Computed values

r2SCAN meta-GGA gives cubic CaHfF6 (Fm-3m, No. 225) a volume of 19 Å³/atom.

HSE06 hybrid DFT predicts that Ti2ZnN MAX phase (+2.4% [1-100] uniaxial strain, lateral dimensions fixed) has a calculated bandgap of 0.0 eV.

BEEF-vdW predicts that tetragonal Rb2AuBr (P4/mmm, No. 123) has a volume of 39 Å³/atom.

DFT (PBEsol) gives Mn (R-3m) (+2% biaxial strain in the (0001) plane) an electronic density of states near the Fermi level (within about 0.2 eV) of 1.472 states/eV per atom, an avg. Fermi velocity vF of 2.776 10⁵ m/s, a ΔE vs. the undeformed cell of 15.16 meV/atom and a mean in-plane normal stress in the tension-positive convention of 11.27 GPa.

HSE06 hybrid DFT predicts that monoclinic MnNiTe4 (P2/m, No. 10) has a calculated bandgap of 0.0 eV.

PBEsol+DMFT gives tetragonal niobium monoxide (NbO) (P4/nmm, No. 129) (at the lattice parameters of VO) a largest screened d-shell local moment in the paramagnetic phase of 0.053 μ_B, a largest unscreened (instantaneous) d-shell local moment of 1.518 μ_B and a quasiparticle mass renormalisation of 1.083.

rVV10 gives trigonal TiSeTe (P-3m1, No. 164) a lowest ω_opt(Γ) (< 0 if imaginary) of 23.14 1/cm.

DFT (PBEsol) gives cubic ScMnCo4 (F-43m, No. 216) an electronic density of states near the Fermi level (within about 0.2 eV) of 1.159 states/eV per atom, a DOS spin polarization near EF of -57.06 % and a max. atomic spin moment ms of 3.475 μ_B.

HSE06 hybrid DFT predicts that Zn3InGaS6 (R3m) (remark: doubtful: it includes the strain energy of another functional's geometry) has a formation enthalpy of -0.8 eV/atom.

DFT (PBEsol) predicts that trigonal PbGeSi4 (P3m1, No. 156) has a volume of 23 Å³/atom.

DFT-LDA gives cubic ordered YGa0.5Al0.5 (Fm-3m, No. 225) a calculated bandgap of 0.0 eV.

DFT (PBEsol) gives rhombohedral KLi2Sb (R-3m, No. 166) a calculated bandgap of 0.6 eV.

DFT (PBEsol) predicts that tolovkite (IrSbS) (P213, No. 198) has a polycrystalline shear modulus in the Voigt-Reuss-Hill approximation of 95.16 GPa, a Hill Young's modulus EH of 238.7 GPa, a single-crystal elastic constant C11 of 324.2 GPa, a single-crystal elastic constant C12 of 80.76 GPa and a single-crystal elastic constant C44 of 80.65 GPa.

DFT-LDA predicts that tetragonal VNi6Bi (P4/mmm, No. 123) (-2% (001) biaxial strain) (remark: doubtful: the average over energy may be far from the value at the Fermi level itself, and can even change the other way) has an electronic density of states near the Fermi level (within about 0.2 eV) of 0.793 states/eV per atom.

PET-MAD-S 1.6+D3(BJ) (machine-learned potential) predicts that AuGaTe2 (I-42d) has a formation enthalpy of -0.2 eV/atom.

r2SCAN meta-GGA gives orthorhombic ordered Cd0.5Hg0.5S (Pmn21, No. 31) (at the lattice parameters of CdHgSe2) a mean nearest-neighbour distance of 2.659 angstrom and a ⟨d⟩ from the S site to its 4 NNs of 2.667 angstrom.

r2SCAN+rVV10 predicts that Ga2TeSe (R3m) has a volume of 28 Å³/atom.

OFR2 predicts that B2 cobalt monosilicide (shear strain of +2.25% between the [001] and [110] directions) has an electronic density of states near the Fermi level (within about 0.2 eV) of 0.784 states/eV per atom, an avg. Fermi velocity vF of 2.395 10⁵ m/s, a DOS spin polarization near EF of -67.17 %, a max. atomic spin moment ms of 0.703 μ_B, a ΔE vs. the undeformed cell of 1.587 meV/atom and a shear stress of 2.101 GPa.

r2SCAN+SOC predicts that cubic CdCoNiPb (F-43m, No. 216) has an electronic density of states near the Fermi level (within about 0.2 eV) of 0.383 states/eV per atom, a max. atomic spin moment ms of 1.625 μ_B and a maximum on-site orbital magnetic moment (absolute value) of 0.094 μ_B.

DFT (PBEsol) predicts that orthorhombic Ru2RhAg (Pmmm, No. 47) has a compression modulus of 231 GPa.

PBEsol+SOC predicts that cubic HfWCu4 (F-43m, No. 216) has an electronic density of states near the Fermi level (within about 0.2 eV) of 1.365 states/eV per atom and a max. atomic spin moment ms of 0.001 μ_B.

r2SCAN meta-GGA gives cubic ordered InSb0.25P0.75 (P-43m, No. 215) a formation enthalpy of -0.3 eV/atom.

PET-OMat-S (machine-learned potential) gives TiMnNiAl (F-43m) a compression modulus of 180 GPa.

PBEsol+DMFT gives tetragonal Ta10VMo (I4/mmm, No. 139) a largest screened d-shell local moment in the paramagnetic phase of 0.650 μ_B, a largest unscreened (instantaneous) d-shell local moment of 1.958 μ_B and a quasiparticle mass renormalisation of 1.112.